PBEsol on r2SCAN geometries gives an interstitial tungsten impurity in amorphous hydrogenated carbon (a-C:H, 36% H) (charge state 0, averaged over the lowest-energy site in each cell) (remark: not checked against measurements; the glass is a bond-switching model; the glass settled further in some cells; an electronic state is unsure) an insertion energy relative to bulk W of 2.89 eV and a solution energy relative to a free W atom of -6.25 eV. PBEsol on rescaled r2SCAN geometries gives the boron interstitial (B_{i}) in cubic ScAl [Pm-3m, no. 221] (lowest-energy site, B coordinated by 2 Al and 4 Sc, referenced to α-rhombohedral B) (remark: not checked against measurements) an E_sol (no ZPE) of 1.10 eV. optB86b-vdW on r2SCAN geometries gives the iridium interstitial (Ir_{i}) in cubic Ni3Si [Pm-3m, no. 221] (remark: not checked against measurements; it pushes an atom of Ni off its site) a heat of solution of Ir from bulk iridium of 3.65 eV. DFT (r2SCAN) predicts that In_i in amorphous LaAlO3 (total charge +1, E_F halfway between the band edges, sample mean over cells with the metal at each cell's lowest-energy site) (remark: not checked against measurements; a learned potential made the glass) has an insertion energy relative to bulk In of 1.05 eV and a solution energy relative to a free In atom of -1.34 eV.